Calculations on the intermetallic Co<sub>2</sub>PdNi<sub>5</sub>(11-20) surface (R3m) (6.3 Å film) with r2SCAN yield an electron work function of 4.45 eV. Calculations on a (010) film of Sc3Sb2Te (about 12 Å thick ({110} on the underlying cubic axes)) with rVV10 yield an electron work function of 4.22 eV.